In2S3 (R-3m) | DFT (r2SCAN) | density 4.62 g/cm³ | energy above competing phases 41 meV/atom | cohesive energy 3.46 eV/atom [measured: In2S3 (I41/amd): cohesive energy 3.45 eV per atom (heats of formation); In2S3 (β, I41/amd): density 4.63 g/cm³ (300 K)]
trigonal CuBaKRb (P3̄m1, #164) | DFT (r2SCAN) | density 2.37 g/cm³ | energy above competing phases 21 meV/atom | cohesive energy 1.88 eV/atom | states at Fermi level 0.76 per eV per atom